{"formula": "potassium aluminum molybdate", "sg": "No. 148", "xc": "r2SCAN", "net magnetic moment [μB per atom]": 0.00}
{"formula": "Cu3TaTe4", "sg": "P-43m", "xc": "r2SCAN+rVV10", "net magnetic moment [μB per atom]": 0.00}